## loss of one H atom from adsorbed CHCCHC to the Ru(101̄5) surface, leaving CCHCC* and H*
rev-vdW-DF2 results
remark: not checked against measurements
reaction energy (each species adsorbed separately): -0.07 eV

## amorphous SiO₂ after drying, with exposed, strained Si and a free OH coverage of 1.4 per nm², reaction MoCl5 → MoCl4* + Cl* (opening one of the surface's Si-O bonds), surface cell area 1.45 nm²
HSE06-D3(BJ)//r²SCAN+rVV10 with a ωB97M-V cluster correction results
remark: not checked against measurements; one patch of a glass that a learned potential made; the slab has a lower form
reaction energy (from the separated reactants to the adsorbed products): -3.40 eV

## reaction MoH2(Cp)* → MoH(Cp)* + H* on Si-terminated tetragonal MoSi2(112)
r²SCAN+rVV10//rev-vdW-DF2 results
remark: this method puts whole depositions too far uphill
reaction energy (each species adsorbed separately): -1.10 eV

## bare TiN(100) surface, reaction WF6 → WF5* + F*, surface cell area 1.16 nm²
r²SCAN+rVV10 results
remark: not checked against measurements; the path was followed in a higher electronic state
reaction energy (from the separated reactants to the adsorbed products): -4.99 eV

## conversion of RhCl(CO)₂* + H* to Rh(CO)₂* + HCl* on the Si-terminated (011) slab of RhSi in the MnP structure (unit cell with b < a < c)
RPBE//rev-vdW-DF2 results
remark: this method puts whole depositions too far uphill
reaction energy (each species adsorbed separately): 0.39 eV

## CH₃C(C)CH₃* → CH₃C(C)CH₂* + H* on Al/Co-terminated CoAl(110)
rev-vdW-DF2 results
remark: not checked against measurements
reaction energy (each species adsorbed separately): -0.07 eV

## SiF₃CH₃(ads) → CH₃(ads) + SiF₃(ads) on C54-phase TiSi₂(111) with Si termination
rev-vdW-DF2 results
remark: not checked against measurements
reaction energy (each species adsorbed separately): 0.06 eV

## amorphous Ta2O5 with 4.7 OH per nm², reaction C5H7O2* + H* → Hacac at a full inhibitor layer of acetylacetone (enol) (bound by Hacac + OH* → C5H7O2* + H2O; 3.1 per nm²), 1.27 nm² cell
rev-vdW-DF2//r²SCAN+rVV10 results
remark: r2SCAN+rVV10 missed its lab check on layers' densities and losses; one patch of a glass that a learned potential made; other bonds change too; the slab has a lower form
reaction energy (to the separated products): 0.93 eV

## loss of one H atom from adsorbed H₂O to the Rh(211) surface, leaving OH* and H*
r²SCAN+rVV10//rev-vdW-DF2 results
remark: not checked against measurements; the slab's lower magnetic state isn't used
reaction energy (each species adsorbed separately): -0.58 eV

## CH₂CHCH₂* → CH₂CHCH* + H* on Al/Ni-terminated NiAl(110)
rev-vdW-DF2 results
remark: not checked against measurements
reaction energy (each species adsorbed separately): 0.18 eV

## clean Cu(111) surface, reaction Hf(OtBu)4 → C16H35HfO4* + H* (by C-H scission; Hf(OtBu)4 = tetrakis(tert-butoxo)hafnium) at a full inhibitor layer of butanethiol (bound by BuSH → C4H9S* + ½ H2; 6.1 per nm²), less one molecule per cell,, surface cell area 1.48 nm²
rev-vdW-DF2//r²SCAN+rVV10 results
remark: not checked against measurements; a surface atom is drawn up, over an unknown barrier
reaction energy (from the separated reactants to the adsorbed products): 1.31 eV

## organosilicate glass (SiCOH) with CH2 as a quarter of its bridges (modelled as Si32C16O48H32), reaction Si-C + HF → Si-F + H-C of one molecule with one Si-C bond, at one 1.86 Å bond picked as typical, with the attacked Si bonded to 2 O and 2 C, and the leaving C to 2 H and 2 Si at angles of 107°, 110° and 115° to the bond
rev-vdW-DF2 on r²SCAN+rVV10 geometries results
remark: the same calculation in r2SCAN+rVV10 missed its lab check on reaction energies; the glass is a bond-switching model
reaction energy (from the free gas and the empty glass, negative if favourable): -0.51 eV